DFT results

[HSE06] Li₆NaO₆Ta (R3̄m, #166): calculated band gap = 5.50 eV
[r2SCAN] B₆Eu₃Rh₈ (Fmmm, #69): calculated band gap = 0.00 eV
[HSE06] ClScSe (P4₂/mmc, #131): calculated band gap = 2.08 eV
[r2SCAN+rVV10] Ag₄GeSb₃Te₈ (R3̄m, #166): calculated band gap = 0.00 eV